Calculated properties

Formula; System; Theory; Remark; Result
Si0.5Ge0.5(100) with OH on each dimer's Si and H on its Ge, on alternate sides of the row; reaction O-H* + Ru(tmm)(CO)3 → O-Ru(CO)3(tmm·H)* (Ru(tmm)(CO)3 = tricarbonyl(trimethylenemethane)ruthenium), cell footprint 1.22 nm²; HSE06-D3(BJ)//r2SCAN+rVV10; "r2SCAN+rVV10 missed its lab check on barriers; a lower path may exist; one random arrangement of the alloy; the saddle covers only part of the step; the saddle may be that of another motion"; "ETS − EIS, with the adsorbed state as initial state (IS) 1.10 eV; transition-state energy referenced to the reactants at infinite separation 0.43 eV"
W(110) (clean surface); "reaction AlMe2(OiPr) → AlMe(OiPr)* + Me* (AlMe2(OiPr) = isopropoxodimethylaluminium) at a full inhibitor layer of aniline (bound by aniline → C6H6N* + ½ H2; 2.7 per nm²), cell footprint 1.48 nm²"; rev-vdW-DF2//r2SCAN+rVV10; "not checked against measurements; an unconfirmed saddle; the inhibitors move aside, over an unknown barrier; the top may be a constrained point on the way into the layer"; "transition-state energy referenced to the reactants at infinite separation 0.06 eV; ETS − EIS, with the adsorbed state as initial state (IS) 1.12 eV; ETS(inhibited) − ETS(uninhibited), each at its best site 2.61 eV"
bare cubic TaN(100), distorted; "reaction MoO2Cl2 → MoO2Cl* + Cl* at a full inhibitor layer of aniline (bound by aniline → C6H6N* + ½ H2; 3.9 per nm²), 1.54 nm² cell"; r2SCAN+rVV10; "not checked against measurements; a surface atom is drawn up, over an unknown barrier; its electronic state is in doubt; the ideal slab's distortion is peculiar to this cell"; energy change of reaction from isolated reactants to adsorbed products -1.41 eV
Pt(111) (clean surface); "reaction HfCl4 → HfCl3* + Cl* at a full inhibitor layer of trimethoxy(propyl)silane (bound by Si(nPr)(OMe)3 → SiC6H15O3* + ½ H2; 1.8 per nm²), 1.67 nm² periodic slab, gas held at 10 Pa"; transition-state theory on optB88-vdW//r2SCAN+rVV10; "not checked against measurements; from a constrained structure, not a true saddle; the top may be a constrained point on the way into the layer; with estimated vibrations"; "log10 of the rate constant from the adsorbed state in s⁻¹ at 250 °C 5.9; log10 kr (reverse reaction, kr in s⁻¹) at 250 °C 8.8"
bare Cu(110); "reaction HfCl4 → HfCl3* + Cl* at a full inhibitor layer of butanethiol (bound by BuSH → C4H9S* + ½ H2; 5.6 per nm²), less one molecule per cell,, 1.08 nm² cell"; optB88-vdW//r2SCAN+rVV10; "not checked against measurements; the inhibitors move aside, over an unknown barrier"; energy change of reaction from isolated reactants to adsorbed products -1.03 eV
hydroxylated monoclinic ZrO2(-111), with 4.5 bridging OH per nm²; "reaction O-H* + MoCl5 → O-MoCl4* + HCl at a full inhibitor layer of ethanol (bound by EtOH + OH* → C2H5O* + H2O; 4.5 per nm²), less one molecule per cell,, 1.33 nm² cell, gas at 10 Pa"; transition-state theory on optB88-vdW//r2SCAN+rVV10; "not checked against measurements; with estimated vibrations"; "Arrhenius activation energy at 400 °C, relative to the adsorbed state 0.21 eV; log10 of the rate constant from the adsorbed state in s⁻¹ at 400 °C 12.1; log10 kr (reverse reaction, kr in s⁻¹) at 400 °C 8.1; log10 of the reactive sticking probability at 400 °C 0.0"
Si(100)-2×1 fully covered by H–Si–Si–NH2 dimers with the same orientation along the row; reaction N-H* + Hf(MeCp)2Me(OMe) → N-Hf(MeCp)2Me* + MeOH (Hf(MeCp)2Me(OMe) = methoxo(methyl)bis(methylcyclopentadienyl)hafnium), cell footprint 1.18 nm²; r2SCAN+rVV10; -; r(Hf–N) for the bond formed, product structure 2.10 Å
non-crystalline HfO2 with 6.7 surface OH groups per square nanometer; "reaction [C6H6N]* + ZrCl4 → Cl* + [C6H6N]ZrCl3 at a full inhibitor layer of aniline (bound by aniline + OH* → C6H6N* + H2O; 4.2 per nm²), less one molecule per cell,, 1.19 nm² periodic slab, gas held at 10 Pa"; transition-state theory on rev-vdW-DF2//r2SCAN+rVV10; "not checked against measurements; from a constrained structure, not a true saddle; one patch of a glass that a learned potential made; the constraint may raise the top; the products lie above the transition state; with estimated vibrations"; log10 of the rate constant from the adsorbed state in s⁻¹ at 250 °C 1.4
H/Ru(0001) (θ = 1 ML, fcc hollows); tetrakis(ethylmethylamido)hafnium adsorbed, 1.01 nm² periodic slab, gas held at 10 Pa; transition-state theory on rev-vdW-DF2//r2SCAN+rVV10; "not checked against measurements; another reaction may be faster; crowded by its periodic images"; log10 θ_mol,eq (fractional, non-reactive) at 250 °C -5.9
methylated amorphous SiO2 (a model of SiOCH), with 2.8 Si-CH3 and 1.4 OH per nm², carrying the product of O-H* + Ru(dmpd)2 → O-Ru(dmpd)* + Hdmpd; H2 adsorbed, cell footprint 1.45 nm²; HSE06-D3(BJ)//r2SCAN+rVV10; "not checked against measurements; one patch of a glass that a learned potential made; the precursor's own reaction is doubtful; the slab may have a lower form"; molecular adsorption energy, E(surface + molecule) − E(surface) − E(molecule) -0.54 eV
clean TiN(100) surface; "reaction [C4H9S]* + Y(MeCp)3 → MeCp* + [C4H9S]Y(MeCp)2 (Y(MeCp)3 = tris(methylcyclopentadienyl)yttrium) at a full inhibitor layer of butanethiol (bound by BuSH → C4H9S* + ½ H2; 5.6 per nm²), less one molecule per cell,, cell footprint 1.78 nm²"; rev-vdW-DF2//r2SCAN+rVV10; "not checked against measurements; from a constrained structure, not a true saddle; its electronic state is in doubt; the reference layer relaxed to a lower form"; ETS − EIS, with the adsorbed state as initial state (IS) 4.64 eV
bare WC(0001), ending in W; "reaction Ru(EtCp)2 → C14H17Ru* + H* (by C-H scission; Ru(EtCp)2 = bis(ethylcyclopentadienyl)ruthenium) at a full inhibitor layer of (dimethylamino)trimethylsilane (bound by SiMe3(NMe2) → SiC4H12N* + CH3*; 1.1 per nm²), 0.88 nm² cell"; optB88-vdW//r2SCAN+rVV10; not checked against measurements; energy change of reaction from isolated reactants to adsorbed products -1.28 eV
Ir(111) (clean surface); "reaction SiC5H14N* → SiC4H12N* + CH* + H* at a full inhibitor layer of (dimethylamino)trimethylsilane (bound by SiMe3(NMe2) → SiC5H14N* + ½ H2; 1.9 per nm²), cell footprint 1.59 nm²"; optB88-vdW//r2SCAN+rVV10; r2SCAN+rVV10 missed its lab check on layers' densities and losses; activation energy 0.57 eV
amorphous MoO3 with 4.1 OH per nm² (a model of molybdenum's native oxide); "reaction C6H11O* + H2 → C6H12O + H* at a full inhibitor layer of 3-hexyne (bound by hexyne + H* → C6H11*; 2.7 per nm²), 1.46 nm² cell"; rev-vdW-DF2//r2SCAN+rVV10; "r2SCAN+rVV10 missed its lab check on layers' densities and losses; one patch of a glass that a learned potential made"; "ETS − EIS, with the adsorbed state as initial state (IS) 2.33 eV; transition-state energy referenced to the reactants at infinite separation 2.24 eV; energy change of reaction from isolated reactants to adsorbed products 1.16 eV; reaction energy from the separated reactants to the separated products 1.68 eV; E_des of the gaseous product 0.52 eV"
SiC (4H polytype, (0001) surface, one H bound to each top Si); tricarbonyl(trimethylenemethane)ruthenium adsorbed, cell footprint 0.98 nm²; rev-vdW-DF2//r2SCAN+rVV10; "not checked against measurements; on the hexagonally stacked one of this polytype's two terraces"; molecular adsorption energy, E(surface + molecule) − E(surface) − E(molecule) -0.31 eV
Cu2O(100) with 5.6 bridging OH/nm² (model of native copper oxide); "reaction Ru(EtCp)2 → C14H17Ru* + H* (by C-H scission, and then H2O leaves to the gas; Ru(EtCp)2 = bis(ethylcyclopentadienyl)ruthenium) at a full inhibitor layer of 3-hexyne (bound by hexyne + H* → C6H11*; 2.8 per nm²), less one molecule per cell,, 1.43 nm² periodic slab, gas held at 10 Pa"; transition-state theory on optB88-vdW//r2SCAN+rVV10; "not checked against measurements; with estimated vibrations"; "log10 of the site-normalised net rate (s⁻¹) at 150 °C, parallel reactions not considered -4.1; log10 of the site-normalised net rate (s⁻¹) at 250 °C, parallel reactions not considered -3.1; log10 of the site-normalised net rate (s⁻¹) at 350 °C, parallel reactions not considered -2.8"
amorphous Si3N4 with 4.3 NH2 and 4.3 NH per nm², carrying the product of N-H* + MoCp2H2 → N-MoH2(C5H5)* + CpH; reaction MoH2(C5H5)* + H2 → MoH3(C5H5)* + H* (with that H on an atom that held the fragment), cell footprint 1.16 nm²; optB88-vdW//r2SCAN+rVV10; "not checked against measurements; includes a rearrangement of the surface; its edge-sharing tetrahedra may be unusually reactive; one patch of a glass that a learned potential made; the slab has a lower form"; ETS − EIS, with the adsorbed state as initial state (IS) 0.82 eV
amorphous WO3 with 4.1 OH per nm² (a model of tungsten's native oxide), carrying the product of O-H* + MoO2Br2 → O-MoO2Br* + HBr; reaction MoO2Br* + H2 → (MoO2Br·H2)* (with its H-H bond parted), 1.46 nm² cell, gas at 10 Pa; transition-state theory on optB88-vdW//r2SCAN+rVV10; "not checked against measurements; a spin crossing wasn't calculated; one patch of a glass that a learned potential made; the path was followed in a higher electronic state; with estimated vibrations"; log10 of the rate constant from the adsorbed state in s⁻¹ at 250 °C -7.3
amorphous Al2O3 with 7.2 OH per nm²; "H2 adsorbed on a full inhibitor layer of butanoic acid (bound by nPrCOOH + OH* → C4H7O2* + H2O; 4.5 per nm²), 1.11 nm² cell"; optB88-vdW//r2SCAN+rVV10; "r2SCAN+rVV10 missed its lab check on layers' densities and losses; one patch of a glass that a learned potential made; the reference surface relaxed to a lower form; the slab has a lower form"; molecular adsorption energy, E(surface + molecule) − E(surface) − E(molecule) -0.11 eV
Mo(110), with half a layer of O in threefold hollows (2×1); "reaction Ru(EtCp)2 → C14H17Ru* + H* (by C-H scission, with the H going to the surface's O; Ru(EtCp)2 = bis(ethylcyclopentadienyl)ruthenium), 1.12 nm² cell"; r2SCAN+rVV10; crowded by its periodic images; "dTS(H–O) of the bond formed in the reaction 1.76 Å; C–H separation at the saddle point for the bond that breaks 1.69 Å; lower limit on the imaginary-mode wavenumber at the TS 425 cm-1"
amorphous Ta2O5 with 4.7 OH per nm²; "H2O adsorbed on a full inhibitor layer of ethanol (bound by EtOH + OH* → C2H5O* + H2O; 4.7 per nm²), 1.27 nm² cell"; transition-state theory on r2SCAN+rVV10; "this method missed its lab check on layers' densities and losses; one patch of a glass that a learned potential made; the slab has a lower form"; "activation energy of non-dissociative desorption at 250 °C (Arrhenius) 0.59 eV; log10(A_des / s⁻¹) for molecular desorption at 250 °C 16.4; base-10 logarithm of the rate constant for desorption of the intact molecule in s⁻¹ at 150 °C 9.3; base-10 logarithm of the rate constant for desorption of the intact molecule in s⁻¹ at 250 °C 10.7; base-10 logarithm of the rate constant for desorption of the intact molecule in s⁻¹ at 350 °C 11.6; base-10 logarithm of the rate constant for desorption of the intact molecule in s⁻¹ at 450 °C 12.2"
AlN(0001), with NH2 on three in four of the top Al atoms and NH3 on the rest, carrying the product of Mo(PhEt)2 → Mo(PhEt)* + PhEt; reaction Mo(PhEt)* + H2 → Mo(H2)* + PhEt (with the co-reactant's H-H bond parted), cell footprint 1.00 nm²; optB88-vdW//r2SCAN+rVV10; "not checked against measurements; its electronic state is in doubt; the polar slab has an unscreened field; the precursor's own reaction is doubtful"; reaction energy from the separated reactants to the separated products 2.11 eV
wurtzite CoO(0001) with 5.7 bridging OH per nm² (a model of cobalt's native oxide) versus amorphous SiO2 with 4.1 OH per nm²; initial uptake of bis(ethylbenzene)molybdenum with no inhibitor, precursor at 10 Pa; transition-state theory on optB88-vdW//r2SCAN+rVV10 (no better than guessing on published processes); "r2SCAN+rVV10 missed its lab check on sticking probabilities; first steps on ideal surfaces, not a film's selectivity; one patch of a glass that a learned potential made; the limits are for a further step that takes 1 s or no time; the slab has a lower form; this approach missed its lab check on selectivity; this method nearly closes the oxide's gap; uptake on SiO2 is rough; uptake on oxidised Co may be too low"; "lower bound of log10 of the oxidized-Co-to-SiO2 uptake-rate ratio at 150 °C -0.6; lower bound of log10 of the oxidized-Co-to-SiO2 uptake-rate ratio at 250 °C 0.6; lower bound of log10 of the oxidized-Co-to-SiO2 uptake-rate ratio at 350 °C 0.6; log10(rox-Co/r_SiO2) upper bound (150 °C) 2.6; log10(rox-Co/r_SiO2) upper bound (250 °C) 4.9; log10(rox-Co/r_SiO2) upper bound (350 °C) 6.5"
bare Ru(0001) versus amorphous SiO2 with 4.1 OH per nm²; initial uptake of Si(NCO)4 with no inhibitor, precursor at 10 Pa; transition-state theory on r2SCAN+rVV10 (no better than guessing on published processes); "this method missed its lab check on sticking probabilities; first steps on ideal surfaces, not a film's selectivity; one patch of a glass that a learned potential made; the reference surface relaxed to a lower form; the slab has a lower form; this approach missed its lab check on selectivity; uptake on Ru(0001) may be too high"; "log10 uptake rate on Ru(0001) minus log10 uptake rate on SiO2 at 150 °C 9.9; log10 uptake rate on Ru(0001) minus log10 uptake rate on SiO2 at 250 °C 9.5; log10 uptake rate on Ru(0001) minus log10 uptake rate on SiO2 at 350 °C 9.2"
hydroxylated hexagonal La2O3(0001), with 10.0 OH per nm²; "reaction O-H* + Hf(NMe2)4 → O-Hf(NMe2)3* + HNMe2 (Hf(NMe2)4 = tetrakis(dimethylamido)hafnium) at a full inhibitor layer of aniline (bound by aniline + OH* → C6H6N* + H2O; 3.3 per nm²), less one molecule per cell,, 1.20 nm² cell, gas at 10 Pa"; transition-state theory on rev-vdW-DF2//r2SCAN+rVV10; "not checked against measurements; the slab has a lower form; the surface has many forms, and lower ones may exist; with estimated vibrations"; log10 of the rate constant from the adsorbed state in s⁻¹ at 250 °C -2.3
wurtzite CoO(0001) with 5.7 bridging OH per nm² (a model of native cobalt oxide); "reaction O-H* + Ru(EtCp)2 → O-Ru(EtCp)* + EtCpH (Ru(EtCp)2 = bis(ethylcyclopentadienyl)ruthenium) at a full inhibitor layer of butylphosphonic acid (bound by BuPO3H2 → PC4H10O3* + H*; 2.8 per nm²), less one molecule per cell,, cell footprint 1.40 nm²"; r2SCAN+rVV10; an unconfirmed saddle; atoms-in-molecules (AIM) charge of the reacting C atom at the transition state -0.23 e